Computed values

Calculations on Sb4(PO4)3(SO4) (Cm) with hybrid DFT (HSE06) yield a computed least direct gap of 2.51 eV.